{"compound": "MgP8N14", "space_group": "Cmcm", "method": "r2SCAN + SOC", "valence spin splitting [meV]": 0.00, "valence spin splitting coefficient α [eV Å]": 0.00, "conduction spin splitting [meV]": 0.00, "conduction spin splitting coefficient α [eV Å]": 0.00}
{"compound": "FeGeSi30", "space_group": "P1", "method": "r2SCAN + SOC", "valence spin splitting [meV]": 0.00, "conduction spin splitting [meV]": 0.00}
{"compound": "hexagonal KLaSe2", "space_group": "P6_3/mmc, no. 194", "method": "r2SCAN + SOC", "valence spin splitting [meV]": 0.00, "valence spin splitting coefficient α [eV Å]": 0.00, "conduction spin splitting [meV]": 0.00, "conduction spin splitting coefficient α [eV Å]": 0.00}
{"compound": "triclinic Li4MoO5", "space_group": "P-1, no. 2", "method": "r2SCAN + SOC", "valence spin splitting [meV]": 0.00, "valence spin splitting coefficient α [eV Å]": 0.00, "conduction spin splitting [meV]": 0.00, "conduction spin splitting coefficient α [eV Å]": 0.00}
{"compound": "cubic K4BiTa3O12", "space_group": "Im-3m, no. 229", "method": "r2SCAN + SOC", "valence spin splitting [meV]": 0.00, "valence spin splitting coefficient α [eV Å]": 0.00, "conduction spin splitting [meV]": 0.00, "conduction spin splitting coefficient α [eV Å]": 0.00}
{"compound": "KBiHg2F8", "space_group": "Pmmm", "method": "r2SCAN + SOC", "valence spin splitting [meV]": 0.00, "valence spin splitting coefficient α [eV Å]": 0.00, "conduction spin splitting [meV]": 0.00, "conduction spin splitting coefficient α [eV Å]": 0.00}
{"compound": "tetragonal CsRb2Mg2Cl7", "space_group": "I4/mmm, no. 139", "method": "r2SCAN + SOC", "valence spin splitting [meV]": 0.00, "valence spin splitting coefficient α [eV Å]": 0.00, "conduction spin splitting [meV]": 0.00, "conduction spin splitting coefficient α [eV Å]": 0.00}
{"compound": "orthorhombic Sr(OH)2·H2O", "space_group": "Pmc2_1, no. 26", "method": "r2SCAN + SOC", "valence spin splitting [meV]": 0.00, "conduction spin splitting [meV]": 0.00}